{"formula": "YCu3P", "sg": "P4mm", "xc": "DFT-HSE06", "computed bandgap energy [eV]": 0.0}